DFT results

Crystal; System; Functional; Result
4H-silicon carbide; Si_C-Si_C, 4H, q = +1, Cs symmetry; PBEsol at r²SCAN's lattice; interatomic distance d_Si–Si from the defect Si, averaged over 4 adjacent Si atoms 2.188 Å
W(110) clean surface; "reaction Ti(NMe2)3* → Ti(NMe2)2* + NMe2* (further dissociation; following Ti(NMe2)4 → Ti(NMe2)3* + NMe2*; the grafted Ti is bonded to four W of the surface), 1.13 nm² supercell"; r²SCAN+rVV10; "TS bond length of the Ti–N bond that is cleaved 2.93 Å; lower limit of the transition-state imaginary frequency 126 cm^-1"